bare TiN(100) surface, tetrakis(dimethylamido)molybdenum adsorbed, in-plane cell area 1.16 nm² / r2SCAN+rVV10 (remark: crowded by its periodic images) / nearest-neighbour distance from the molecule's Mo to surface N 2.13 angstrom / nearest-neighbour distance from the molecule's N to surface Ti 2.14 angstrom / maximum adsorption-induced Mo–N bond stretching in the molecule 17 % / adsorbate net charge from Bader analysis -0.80 e